DFT results

WMo2O6 (space group Pbcn) by r2SCAN+U => density 7.44 g/cm^3, E_hull (compound itself excluded from the hull) 21 meV/atom
Y2BiTe4 (space group Imma) by r2SCAN+rVV10 => density 6.17 g/cm^3, E_hull (compound itself excluded from the hull) 115 meV/atom, atomization energy per atom 4.19 eV/atom, density of states at the Fermi energy 0.39 per eV per atom
CaCoN (space group P4_2/mmc) by r2SCAN => density 4.21 g/cm^3, E_hull (compound itself excluded from the hull) -23 meV/atom, atomization energy per atom 4.57 eV/atom
Hf2SnB (space group P6_3/mmc) by r2SCAN => density 10.85 g/cm^3, E_hull (compound itself excluded from the hull) 74 meV/atom, atomization energy per atom 6.21 eV/atom, density of states at the Fermi energy 0.25 per eV per atom
CdSc2O4 (space group Fd-3m) by r2SCAN => density 4.86 g/cm^3, E_hull (compound itself excluded from the hull) 2 meV/atom, atomization energy per atom 6.04 eV/atom
NaGeB3 (space group R-3m) by r2SCAN => density 3.45 g/cm^3, E_hull (compound itself excluded from the hull) 26 meV/atom, atomization energy per atom 4.81 eV/atom
ordered Ta0.5Nb0.5N (space group P-6m2) by r2SCAN => density 11.58 g/cm^3, E_hull (compound itself excluded from the hull) 16 meV/atom, atomization energy per atom 7.33 eV/atom, density of states at the Fermi energy 0.04 per eV per atom
Sc6ReRu7Sn2 (space group R-3m) by r2SCAN => density 8.91 g/cm^3, atomization energy per atom 5.60 eV/atom, density of states at the Fermi energy 0.741 per eV per atom